Computed values

formula; space group; method; result
S1 Ta1 Te1; R3m, no. 160; PBE+D3(BJ); "volumetric mass density 8.594 g/cc; mean nearest-neighbor separation 2.574 Å; cell length a 3.466 Å; cell length c 18.97 Å; avg. NN distance at the Ta site (6 neighbors) 2.631 Å"
SnPbS4; I-4; PBEsol; "volumetric mass density 4.593 g/cc; mean nearest-neighbor separation 2.426 Å; cell length a 5.545 Å; cell length c 10.68 Å; avg. NN distance at the Pb site (4 neighbors) 2.513 Å"
NiCuIn; P3m1; PBE; "volumetric mass density 8.904 g/cc; mean nearest-neighbor separation 2.555 Å; cell length a 4.225 Å; cell length c 2.860 Å; avg. NN distance at the Ni site (11 neighbors) 2.741 Å"
Cl2 K5 P1 S4; Amm2, no. 38; r2SCAN; "volumetric mass density 1.919 g/cc; mean nearest-neighbor separation 2.658 Å; cell length a 9.323 Å; b lattice parameter 10.57 Å; cell length c 7.476 Å; average distance from the K site to the atoms in its nearest-neighbour shell 3.117 Å"